Simulation summary

r²SCAN+U+rVV10 predicts that monoclinic NbMoO2F6 (space group C2) has a largest local moment of 0.43 Bohr magnetons, a saturation magnetic polarisation J_s of 0.00 T and an energy by which FM order is favored over the best competing order of -1 meV per magnetic atom.